Computed values

crystal, symmetry, system, functional, remark, result
Al₂Ga₂InAs₅, Cm, -, DFT (PBEsol), without LO-TO splitting, maximum zone-center phonon frequency (no LO-TO splitting) 355 cm⁻¹
Al₄Co₅Ge, P4/mmm, -, DFT (PBEsol), -, V/N 11.4 Å3/atom
SnCu₂MgTeSe₃, Cm, -, AK13, -, CBM effective mass 0.19 m_0
SrB₂C₂, I4/mcm, -, DFT (r2SCAN), -, lowest zone-center optical phonon frequency (negative if imaginary) 146.1 cm⁻¹; orientation-averaged phonon thermal conductivity at room temperature 34.28 W/mK; phonon thermal conductivity perpendicular to the c-axis at room temperature 44.58 W/mK; c-axis phonon thermal conductivity κ_ph at room temperature 13.67 W/mK; average lattice thermal conductivity of the isotopically pure crystal at room temperature 37.06 W/mK
PtMg₂O₄, Imma, -, PET-MAD-S 1.6 (machine-learned potential), -, V/N 11.1 Å3/atom
YGaN2, P2/m, on the lattice of ScGaN2, DFT (r2SCAN), -, ⟨d_NN⟩ 2.114 Å; average distance from the Y site to its 6 nearest neighbors 2.250 Å
Zn₄CdMg₃S₈, P3m1, -, PBEsol+D3, -, calculated E_g 1.83 eV
HgCd₂Se₃, Cc, -0.75% biaxial strain in the (001) plane, DFT (PBEsol), -, calculated E_g 0.00 eV
Zn₄Mg₂SeTe₅, P3m1, on the lattice of Cd2Zn4SeTe5, HSEsol, -, calculated E_g 1.54 eV
P₂OS₂, Cmc2₁, on the lattice of As2OS2, r²SCAN+D3(BJ), -, ⟨d_NN⟩ 1.920 Å; d_avg (P site to first-shell neighbours) 2.274 Å
InZn₂Pt, I-4m2, -, SevenNet-0 (machine-learned potential), -, ΔH_f -0.26 eV/atom
SrSF, C2/m, -, SOGGA, -, aggregate shear-wave velocity V_S 2.720 km s⁻¹; Debye temperature Θ_D from the average sound velocity 338.7 K
Li2AcAlTe2SeS, Cm, -, DFT (r2SCAN), -, ε(0) 15.2
GeSc₂S₄, R3m, -, rVV10, -, lowest zone-center optical phonon frequency (negative if imaginary) 35.61 cm⁻¹
ZnFrI₃, P6₃/mmc, -, optB88-vdW, -, ΔH_f -1.24 eV/atom
AlGaAs₂, P2/m, -, PET-OMAD-S (machine-learned potential), -, Debye temperature Θ_D from the average sound velocity 303.1 K